First-principles data

| formula | symmetry | case | method | mean outward NN displacement Δr around the defect [angstrom] | maximum displacement of a host atom from its unrelaxed position [angstrom] |
|---|---|---|---|---|---|
| In$_3$Al$_4$P$_6$As | Cm | neutral P vacancy (V$_{\mathrm{P}}$) (site 1 of 6), supercell of 42 atoms | DFT (r2SCAN) | -0.185 | 0.457 |
| MnPtCu$_2$ | P4/mmm | neutral antisite Mn on the Pt sublattice (Mn$_{\mathrm{Pt}}$), supercell of 32 atoms | DFT-PBEsol | -0.013 | 0.033 |
| TiSn3NbS10 | P3m1 | neutral Ti-on-Sn antisite (site 2 of 3), 45-atom cell | r2SCAN+D3(BJ) | -0.087 | 0.129 |
| AgMnSe$_2$ | P$\bar{3}$m1 | neutral Se vacancy (V$_{\mathrm{Se}}$), supercell of 36 atoms | DFT (r2SCAN) | -0.296 | 0.682 |
| Cu$_2$ZnSiSe$_2$Te$_2$ | Fmm2 | neutral Se vacancy (V$_{\mathrm{Se}}$), supercell of 32 atoms | DFT-PBEsol | -0.753 | 1.150 |
| LaPd$_8$Cu$_4$ | C2/m | neutral antisite Pd on the Cu sublattice (Pd$_{\mathrm{Cu}}$), supercell of 26 atoms | DFT (r2SCAN) | 0.043 | 0.057 |
| Ti$_2$Ru$_3$RhAl$_2$ | Pmm2 | neutral antisite Ti on the Ru sublattice (Ti$_{\mathrm{Ru}}$) (next to 2 Al and 6 Ti), supercell of 32 atoms | DFT (r2SCAN) | 0.084 | 0.156 |
| MgHg3Te4 | Pmn21 | neutral Te-on-Hg antisite (site 2 of 2), 32-atom cell | hybrid DFT (HSE06) | 0.184 | 0.296 |
| FeCo$_3$Pt$_4$ | I4/mmm | neutral Pt vacancy (V$_{\mathrm{Pt}}$), supercell of 32 atoms | DFT (r2SCAN) | -0.059 | 0.071 |
| Ga$_6$AlP$_4$As$_3$ | Imm2 | neutral Ga vacancy (V$_{\mathrm{Ga}}$) (site 5 of 6), supercell of 28 atoms | DFT-PBEsol | -0.212 | 0.281 |
| ordered TaW$_{0.5}$Mo$_{0.5}$ | F$\bar{4}$3m | neutral Mo vacancy (V$_{\mathrm{Mo}}$), supercell of 32 atoms | DFT (r2SCAN) | -0.053 | 0.105 |
| PdCd | P4/mmm | neutral antisite Cd on the Pd sublattice (Cd$_{\mathrm{Pd}}$), supercell of 32 atoms | DFT (r2SCAN) | 0.029 | 0.076 |